Simulation summary

With r2SCAN, we obtain for cubic Cu in Fm-3m (in uniaxial strain normal to (111), lateral lattice held) a lowest phonon frequency at 12% tensile strain (small-supercell wavevectors, translational modes excluded, negative if imaginary) of 1.84 THz and a lowest phonon frequency at 15% tensile strain (small-supercell wavevectors, translational modes excluded, negative if imaginary) of 1.21 THz.

Calculations on cubic Ir in Fm-3m (in shear on (110) along [1-10], other stresses relaxed) with r2SCAN (remark: past the first instability in r2SCAN) yield a lowest vibrational frequency of a small supercell strained 14% in shear (rigid translations removed, imaginary shown as negative) of -0.95 THz and a lowest vibrational frequency of a small supercell strained 24.5% in shear (rigid translations removed, imaginary shown as negative) of -3.72 THz.

Calculations on W in Im-3m (in compression along [111], other stresses relaxed) with r2SCAN yield a minimum phonon frequency over q-points commensurate with a small supercell at a compressive strain of 12% (excluding acoustic modes at Γ, imaginary given as negative) of 3.36 THz and a minimum phonon frequency over q-points commensurate with a small supercell at a compressive strain of 16% (excluding acoustic modes at Γ, imaginary given as negative) of 1.86 THz.

With r2SCAN, we obtain for cubic AlNi in Pm-3m (in biaxial tension in (100), equal strains in the plane, free along its normal) (remark: past the first instability in r2SCAN) a minimum phonon frequency over q-points commensurate with a small supercell at a biaxial strain of 8% (excluding acoustic modes at Γ, imaginary given as negative) of -0.75 THz, a minimum phonon frequency over q-points commensurate with a small supercell at a biaxial strain of 12% (excluding acoustic modes at Γ, imaginary given as negative) of -1.78 THz and a minimum phonon frequency over q-points commensurate with a small supercell at a biaxial strain of 20% (excluding acoustic modes at Γ, imaginary given as negative) of -2.42 THz.

Calculations on cubic TiN in Fm-3m (under a constant hydrostatic pressure of 8 GPa, in tension along [100], other stresses relaxed, stress and strain counted from the hydrostatic state) with r2SCAN yield a lowest phonon frequency at 7.5% tensile strain (small-supercell wavevectors, translational modes excluded, negative if imaginary) of 1.69 THz.

Calculations on cubic C in Fd-3m (in shear on (001) along [110], other stresses relaxed) with r2SCAN yield a lowest vibrational frequency of a small supercell strained 14% in shear (rigid translations removed, imaginary shown as negative) of 18.10 THz and a lowest vibrational frequency of a small supercell strained 17.5% in shear (rigid translations removed, imaginary shown as negative) of 16.20 THz.